Compound	Space group	Method	Calculated direct gap Eg,dir [eV]
LiNO₂	Amm2, orthorhombic	HSEsol	2.759